Calculated properties

Ga3PBiSb (P3m1) by PBE (remark: doubtful: it includes the strain energy of another functional's geometry) -> formation energy -0.10 eV per atom
Ca2CrO2Cl2 (I4/mmm) by PBE (remark: not the ground state) -> formation energy -2.39 eV per atom
Ti3NbN4 (Pm-3m) by SevenNet-l3i5 (machine-learned potential) -> formation energy -1.56 eV per atom
Sr2VReS6 (Fm-3m) by AM05 -> formation energy -0.92 eV per atom
CuSe (F-43m) by SevenNet-l3i5 (machine-learned potential) -> formation energy -0.14 eV per atom; vs experiment: CuSe (hexagonal, P63/mmc): formation enthalpy -40 kJ/mol
NaYCdN2 (P-4m2) by PET-MAD-S 1.6 (machine-learned potential) -> formation energy -0.43 eV per atom
Zr2Ge2PI (P4mm) by PBE -> formation energy -0.68 eV per atom
HfTi3Si4 (Pmmm) by PBE -> formation energy -0.49 eV per atom
BiInSe2Te (R3m) by PBE (remark: doubtful: it includes the strain energy of another functional's geometry) -> formation energy -0.33 eV per atom
NbSi4C3Ge2 (P3m1) by rVV10 -> formation energy 0.12 eV per atom
GeSSe (P3m1) by PET-MAD-S 1.6+D3(BJ) (machine-learned potential) -> formation energy -0.26 eV per atom
AgInTeSe (I212121) by PBE -> formation energy -0.35 eV per atom
Ge2SbGaSe5 (P3m1) by PBEsol (remark: doubtful: it includes the strain energy of another functional's geometry) -> formation energy -0.30 eV per atom
SbTaBi2F2 (P-6m2) by PBE+D3(BJ) -> formation energy -0.68 eV per atom
Hf2GeSiS2 (P-4m2) by PBE -> formation energy -1.09 eV per atom
Pd2CoPtGe4 (Pm) by MACE-MPA-0 (machine-learned potential) -> formation energy -0.40 eV per atom
Pd5PbGa (R3m) by PBE -> formation energy -0.29 eV per atom
MnFeCo6 (P4/mmm) by BLYP (remark: doubtful: it includes the strain energy of another functional's geometry) -> formation energy 0.06 eV per atom
AlBiO4 (I-4) by r2SCAN (remark: doubtful: it includes the strain energy of another functional's geometry) -> formation energy -1.63 eV per atom
GeSi4C5 (P3m1) by PBEsol -> formation energy -0.13 eV per atom
Ta5W5N12 (P321) by PBE (remark: doubtful: it includes the strain energy of another functional's geometry) -> formation energy -0.64 eV per atom
BaSrHf2O6 (P4/mmm) by PBE -> formation energy -3.47 eV per atom
HfTa2TiO8 (Cmm2) by PBEsol -> formation energy -3.03 eV per atom
Cd6S2SeTe3 (Cm) by PBE+D3 (remark: doubtful: it includes the strain energy of another functional's geometry) -> formation energy -0.51 eV per atom